Simulation summary

crystal & symmetry & case & functional & result \\
\hline
h-BN & P63/mmc & +3% uniaxial strain along [1-100], other dimensions held & rev-vdW-DF2 & avg. NN distance r$_{NN}$ 1.465 angstrom; shortest center-to-vertex distance in the B coordination polyhedron 1.465 angstrom; longest B bond length in the first coordination shell 1.487 angstrom \\
S3 Se1 Sn1 Zr1 & P3m1 & on the lattice of TiSnS3Se & PBE+D3(BJ) & avg. NN distance r$_{NN}$ 2.557 angstrom; average distance from the Zr site to its 6 nearest neighbors 2.589 angstrom \\